First-principles data

chlorinated m-HfO2(-111) with 2.3 terminal Cl and 6.9 bridging Cl per nm², recoil ejection of HfCl from the surface, 15.58 eV recoil along the outward surface normal applied to HfCl as a unit, bridging ligands included, 6 Hf-O, 1 Hf-Cl and 1 Cl-Hf surface bonds, Hf 2.88 Å beneath the topmost atom, 1.31 nm² supercell, T = 0 K, single MD trajectory, fragment taken as the kicked atoms with any ligands carried along, less any that detached; r2SCAN molecular dynamics (remark: may be off, as the trajectory didn't conserve energy well); kinetic energy of the departing fragment along the normal (at 137.69 fs): 3.01 eV; kinetic energy of the departing fragment along the normal (at 167.68 fs): 2.44 eV; kinetic energy of the departing fragment along the normal (at 203.68 fs): 2.52 eV; kinetic energy of the departing fragment along the normal (at 236.68 fs): 2.41 eV; kinetic energy of the departing fragment along the normal (at 272.68 fs): 2.10 eV; kinetic energy of the departing fragment along the normal (at 308.68 fs): 2.12 eV